Compound  Case  Functional  Remark  Overall reaction energy per atom removed [eV]
amorphous-state AlF3  reaction Al* + 3 F* + Hhfac(g) → Al vacancy + AlF2(hfac)(g) + HF(g) at a top Al atom (originally bonded to 5 F), 1.39 nm² cell  RPBE//r2SCAN+rVV10  r2SCAN+rVV10 missed its lab check on which materials etch; one site of one small amorphous model  1.78
fluorinated (-111)-oriented slab of monoclinic HfO2 with 18.3 × 10¹⁴ fluorine atoms per cm²  reaction Hf* + 4 F* + CH3COOH(g) → Hf vacancy + HfF3(CH3COO)(g) + HF(g) at a top Hf atom (originally bonded to already come out onto the surface, 6.3 Å from its site, and has 6 F), in a rebuilt form of the surface, 1.31 nm² cell  HSE06-D3(BJ)//r2SCAN+rVV10  r2SCAN+rVV10 missed its lab check on which materials etch; the surface has many rebuilt forms, and lower ones may exist; the surface is metastable, as it has a lower form  2.71
fluorinated α-Al2O3(0001), with 15.3 F per nm²  reaction Al* + 3 F* + 2 pyridine(g) → Al vacancy + AlF3(py)2(g) (py = pyridine) at a top Al atom (originally bonded to 3 O and 3 F), 1.37 nm² cell  rev-vdW-DF2//r2SCAN+rVV10  not checked against measurements  1.41